| crystal | symmetry | case | theory | remark | result |
|---|---|---|---|---|---|
| ZnSn3O4 | Pmm2 | - | r²SCAN | - | mean electron effective mass 0.46 electron masses |
| Al2AsSb | I-42d | - | GGA-PBEsol | doubtful | mean electron effective mass 0.32 electron masses |
| B19 TiAu | Pmma | -2% equibiaxial strain in (100) | r²SCAN | - | net magnetic moment 0.55 μB per atom |
| Ti6ZrMoC4 | R3m | - | SevenNet-l3i5 (machine-learned potential) | - | volume 13.7 Å³ per atom |
| cubic WPdNi4 | F-43m | - | RPA@PBEsol | doubtful: it includes the strain energy of another functional's geometry | formation energy -0.05 eV per atom |
| delafossite CuAlO2 | R-3m | +0.5% equibiaxial strain in (10-10) | PET-OMat-S (machine-learned potential) | - | energy relative to the unstrained cell 0.717 meV/atom; mean in-plane stress, positive in tension 2.199 GPa |
| monoclinic Zr2CoSi2 | C2/m | +0.8% [010] uniaxial strain | GGA-PBEsol | - | volume 15.7 Å³ per atom |
| PbSn2ZnS4 | Cm | - | DFT-LDA | - | formation energy -0.59 eV per atom |
| cubic Nb2MnRu | Fm-3m | - | r²SCAN | without LO-TO splitting | highest zone-center phonon frequency 214 cm⁻¹ |
| cubic Au2SnIn | Fm-3m | - | optB88-vdW | - | volume 22.2 Å³ per atom |
| trigonal BaIrSiO6 | P312 | - | GGA-PBEsol | doubtful | elastic constant C44 34.85 GPa; Poisson's ratio (Hill average) 0.342; longitudinal speed of sound in a polycrystal 5.184 km/s; transverse speed of sound in a polycrystal 2.538 km/s; elastic Debye temperature 354.7 K |
| rhombohedral ordered CdS0.25Se0.75 | R3m | -2% equibiaxial strain in (0001) | GGA-PBEsol | without LO-TO splitting | highest zone-center phonon frequency 279 cm⁻¹ |
| orthorhombic KNa2SbS2Se2 | Fmm2 | - | GGA-PBEsol | - | volume 26.2 Å³ per atom |
| Ca2PdPtGe6 | Amm2 | - | HSE | - | calculated band gap 0.00 eV |
| cubic SnSe2 | Fd-3m | - | DFT-LDA | doubtful | extinction coefficient at 589 nm 0.620 |
| orthorhombic TaRh2Cu | Pmmm | - | MACE-MPA-0 (machine-learned potential) | - | shear modulus (Hill average) 48.94 GPa; Young's modulus (Hill average) 136.6 GPa; Poisson's ratio (Hill average) 0.396; longitudinal speed of sound in a polycrystal 4.713 km/s; transverse speed of sound in a polycrystal 1.957 km/s; elastic Debye temperature 269.5 K |
| TiRu3O8 | Immm | - | GGA-PBEsol | - | volume 10.4 Å³ per atom |
| orthorhombic LaCuAuGe2 | F222 | - | HSEsol | - | calculated band gap 0.00 eV |
| trigonal MgBeZn2O4 | P3m1 | - | SevenNet-0 (machine-learned potential) | - | elastic constant C11 90.27 GPa; elastic constant C12 184.5 GPa; elastic constant C13 94.71 GPa; elastic constant C33 255.9 GPa; elastic constant C44 39.06 GPa |
| Mo8CrW | P-1 | - | GGA-PBEsol | - | density of states within about 0.4 eV of the Fermi level 0.697 states/eV per atom; shear modulus (Hill average) 127.2 GPa; Young's modulus (Hill average) 331.8 GPa; highest zone-centre vibration of the computed cell 275.2 cm⁻¹; energy of mixing from Mo4Cr and Mo4W in the I4/m structure 5.922 meV/atom; Poisson's ratio (Hill average) 0.304 |
| hexagonal Ta4Nb3 | P6/mmm | -1.2% equibiaxial strain in (0001) | MACE-MPA-0 (machine-learned potential) | - | volume 18.6 Å³ per atom |
| tetragonal B2PSb | P-4m2 | - | B3PW91 | - | calculated smallest direct gap 1.781 eV |
| Cs2Mg3SiAs4 | C222 | - | r²SCAN | - | density 3.865 g/cm³; mean distance to the nearest neighbour 2.772 Å; lattice constant a 6.144 Å; lattice constant b 15.19 Å; lattice constant c 6.135 Å; mean distance from Cs to its 20 nearest neighbours 4.167 Å |
| monoclinic CaMgAg2 | C2/m | - | PET-OMat-S (machine-learned potential) | - | volume 23.3 Å³ per atom |
| B2 PtAl | - | - | GGA-PBEsol | - | density of states within about 0.2 eV of the Fermi level 0.337 states/eV per atom; mean Fermi velocity 9.355 10⁵ m/s |
| SrCuBiF | P4/nmm | - | PET-MAD-S 1.6 (machine-learned potential) | - | lowest optical phonon at the zone centre (negative if imaginary) 46.44 cm⁻¹ |
| tetragonal La2Ta3NbRu6 | I4mm | - | PET-OMat-S (machine-learned potential) | - | volume 18.2 Å³ per atom |
| Pt3Pd3Ag3In2Ga | Cmm2 | - | BEEF-vdW | - | formation energy -0.30 eV per atom |
| SnSiO4 | Cmmm | - | PET-OMAD-S (machine-learned potential) | - | shear modulus (Hill average) 127.6 GPa; Young's modulus (Hill average) 324.9 GPa; Poisson's ratio (Hill average) 0.273; longitudinal speed of sound in a polycrystal 8.340 km/s; transverse speed of sound in a polycrystal 4.662 km/s; elastic Debye temperature 718.8 K |
| hexagonal ZrAuIn | P63mc | - | PET-OMat-S (machine-learned potential) | - | lowest optical phonon at the zone centre (negative if imaginary) 61.67 cm⁻¹ |
| Ca2AuO2Br | R-3m | -1.5% biaxial strain in the (0001) plane | r²SCAN | - | energy relative to the unstrained cell 3.657 meV/atom; mean in-plane stress, positive in tension -2.010 GPa |
| rhombohedral InGa2Al2As5 | R3m | - | GGA-PBEsol | - | elastic constant C13 34.92 GPa; elastic constant C33 134.7 GPa; elastic constant C44 32.80 GPa; Poisson's ratio (Hill average) 0.265; Vickers hardness (empirical estimate) 5.640 GPa; longitudinal speed of sound in a polycrystal 4.947 km/s |